DFT results

LDA gives LiGdS₂ (R3̄m) a depth of absorption at 30.4 nm by TDDFT of 32.0 nm, a depth of absorption at 58.4 nm by TDDFT of 25.5 nm, a reflectance at 30.4 nm by TDDFT of 0.48 %, a reflectance at 58.4 nm by TDDFT of 2.8 % and a depth of absorption at 30.4 nm over that at 58.4 nm of 1.3.
r²SCAN gives Cu₂Zn₂Ge (P3̄m1) a density of 7.60 g/cm³, a cohesive energy of 2.90 eV/atom and a states at Fermi level of 0.239 per eV per atom.
r²SCAN predicts that MgSn₃Te₄ (Pm3̄m) has a formation energy of -0.42 eV/atom.
r2SCAN+rVV10 predicts that NaAlSiO₄ (P1) has a lowest optical vibration at Γ of 41 cm⁻¹ and a highest vibration at Γ, with the longitudinal shift of 1115 cm⁻¹.
G0W0 from r2SCAN (with r2SCAN's spin-orbit coupling added) gives KTlO (C2/m) a computed least direct gap by G0W0 with spin-orbit coupling of 3.00 eV and a computed excess of the least direct gap over the band gap by G0W0 with spin-orbit coupling of 0.62 eV.
r²SCAN gives PtCu (P6₃/mmc) a volume of 13.6 Å³/atom.
r²SCAN gives Pb(SCN)Cl (Pnma) an electronic permittivity of 5.04.
r2SCAN+rVV10 predicts that MgZr₂N₂I₄ (C2/m) has a computed band gap of 2.34 eV.